{"formula": "cubic Hf₃VC₄", "sg": "Pm3̄m", "xc": "PBEsol+DMFT", "largest paramagnetic-state d-shell local moment at long times [μB]": 0.180, "max. instantaneous d moment [μB]": 1.754}
{"formula": "WSSe", "sg": "Pm", "case": "sheet, 4 layers", "xc": "rev-vdW-DF2", "remark": "doubtful", "ionization potential (IP) [eV]": 5.24}